At the r2SCAN+rVV10 level, C18H13BF2N2O3 (space group #2) shows an electric field gradient V_zz at B of 0.139 ×10²¹ V/m², a η of the EFG at B of 0.89, a magnitude of the B quadrupole coupling constant of 0.136 MHz and a maximum boron nuclear quadrupole resonance (NQR) frequency of 0.077 MHz.